Simulation summary

Sc2Se3 (scandium selenide) (space group Fddd, no. 70), arsenic at the selenium position, Wyckoff position 32h (0.12, 0.37, 0.21), at the chemical potential limit most favourable to the defect by r2SCAN with HSE06 band edges (remark: further charges may be stable) => formation energy with Fermi level at valence band top (charge +3) 1.44 eV, formation energy with Fermi level at valence band top (charge +2) 1.52 eV, formation energy with Fermi level at valence band top (charge +1) 1.64 eV, formation energy with Fermi level at valence band top (charge 0) 1.37 eV, formation energy with Fermi level at valence band top (charge -1) 1.74 eV
CeNiAl4 (space group Cmcm), (001) surface, ending in half a plane of Al over Al and CeNiAl by DFT (r2SCAN) => surface energy 1.62 J/m²
alpha-Al2O3 (space group R-3c), C on O's site next to Zr on Al's site by hybrid DFT (HSE06) (remark: C_O–Zr_Al(+7) has rearranged away from the named sites; C_O–Zr_Al(+7) may not be converged; the host may rearrange around C_O–Zr_Al(+7)) => net spin moment (charge +7) 0 μB
Ag2HgSnTe3S (space group Cm), Sb on Sn's site by r2SCAN+rVV10 with HSE06 band edges => transition level above valence band (+1/0) 0.35 eV, transition level below conduction band (+1/0) 0.20 eV
inverse spinel Mg2SnO4 (space group Imma), N on O's site, site 8i at 0.23 0.25 0.0 by r2SCAN with HSE06 band edges => emission width at 300 K (hole capture at charge -1) 0.63 eV
NbS4 (space group C2/c), neutral Nb vacancy, Nb-rich by r2SCAN+rVV10 => formation energy 5.22 eV
ZrAuIn intermetallic (space group F-43m, no. 216), vacant zirconium site by r2SCAN with HSE06 band edges => unpaired electrons (charge 0) 2, unpaired electrons (charge -1) 3, unpaired electrons (charge -2) 2, unpaired electrons (charge -3) 1
Al3O3N (space group R-3m, no. 166), chromium at the aluminum position, 9d: 0.5, 0, 0.5 by r2SCAN with HSE06 band edges (remark: further charges may be stable) => transition level above valence band (+2/+1) 0.28 eV, transition level below conduction band (+2/+1) 5.57 eV, transition level above valence band (+1/0) 1.58 eV, transition level below conduction band (+1/0) 4.27 eV, transition level above valence band (0/-1) 5.18 eV, transition level below conduction band (0/-1) 0.67 eV
tetragonal BaTiO3, copper at the barium position, under the most favorable growth conditions for the defect by r2SCAN with HSE06 band edges (remark: By its imaginary polar vibration the perfect crystal would distort at 0 K, and these numbers are for the undistorted form) => formation energy with Fermi level in mid gap 1.11 eV
rock-salt NaBr, Schottky defect pair by RPA+ on HSE06's orbitals => formation energy (far apart and fully charged) 2.08 eV
Zn4SeS3 (space group P-43m, no. 215), vacant zinc site by hybrid DFT (HSE06) (remark: further charges may be stable) => emission width at 300 K (electron capture at charge -1) 0.34 eV
MgCd4Te5 (magnesium cadmium telluride) (space group I-4m2, no. 119), (100) face, outermost layer MgCd4Te5, subsurface MgCd4Te5, from the bulk band edges by hybrid DFT (HSE06) => electron affinity 4.00 eV